CuPN$_{2}$ [I$\bar{4}$2d] by r2SCAN meta-GGA => 298 K rms displacement ⟨u_c²⟩^(1/2) of copper atoms 0.100 Å, r.m.s. amplitude of thermal vibration of Cu transverse to the c-axis at T = 298 K 0.087 Å, 298 K rms displacement ⟨u_c²⟩^(1/2) of phosphorus atoms 0.052 Å, r.m.s. amplitude of thermal vibration of P transverse to the c-axis at T = 298 K 0.052 Å, 298 K rms displacement ⟨u_c²⟩^(1/2) of nitrogen atoms 0.064 Å, r.m.s. amplitude of thermal vibration of N transverse to the c-axis at T = 298 K 0.062 Å